Computed values

According to AM05, SrAg₅Cd (I4̄m2, tetragonal) has a DOS near EF (about ±0.2 eV) of 0.412 states/eV per atom.

According to HSE06, In₂Ga₃NAs₄ (R3m, rhombohedral) has a ΔHf of -0.25 eV atom⁻¹.

At the Stillinger-Weber (force field) level, Hg3SSe2 (Imm2) shows a V/N of 27.1 Å³ per atom.

According to LDA, NiGaO₃ (P6₃/mmc, hexagonal) (+1% (112̄0) biaxial strain, out-of-plane dimension fixed) has a magnetic moment per atom of 0.20 Bohr magnetons per atom.

At the r²SCAN level, Sc₂TaTi₃Fe₆ (I4mm, tetragonal) shows a DOS near EF (about ±0.4 eV) of 0.298 states/eV per atom, a Γ-point frequency of the computational cell's topmost phonon branch of 367.6 cm⁻¹ and a ΔH_mix relative to ScTi₂Fe₃ (P4/mmm) and ScTa₂Fe₃ (P4/mmm) of -25.34 meV/atom.

According to r²SCAN, Al₈PAs₅Sb₂ (R3m, rhombohedral) has a V/N of 24.1 Å³ per atom.

According to PBEsol, Pb₃Sn₂S₄Se (R3m, rhombohedral) (biaxial ε∥ = -1.6%, (0001) plane) has a lowest ω_opt(Γ) (< 0 if imaginary) of 35.74 cm⁻¹.

According to r²SCAN, CsLiI₂ (P4/nmm, tetragonal) (uniaxially strained by +3% along [001], zero transverse strain) has a low-frequency dielectric constant of 8.5.

According to HSE06, zinc telluride (P6₄22, hexagonal) (biaxial ε∥ = +1.2%, (112̄0) plane) has a lattice parameter a of 4.343 angstrom, a lattice parameter c of 9.847 angstrom, a density of 6.041 g/cm³, an average nearest-neighbor distance of 2.708 angstrom, a shortest bond length from Te to its first coordination sphere of 2.703 angstrom and a maximum distance from Te to its first-shell neighbors of 2.720 angstrom. Measurements on unstrained ZnTe (zincblende, F-43m) find a density of 5.6 g/cm³ (300 K).

According to HSEsol, magnesium pyrovanadate (C2/m, monoclinic) has a computed energy gap of 4.08 eV.

At the r²SCAN level, NaYAs₂O₇ (C2, monoclinic) (-2% uniaxial deformation along [100]) shows an E_strain of 1.670 meV/atom and a uniaxial normal stress (compression negative) of -1.864 GPa.

At the PBEsol level, Y₃ScAu₄ (P4/mmm, tetragonal) (remark: without LO-TO splitting) shows an ω_max(Γ) of 212 cm⁻¹.